DFT results

- Mg5Zn (10-10) surface (R32), 6.2 Å thick film: DFT (r2SCAN) E_vac − EF 3.47 eV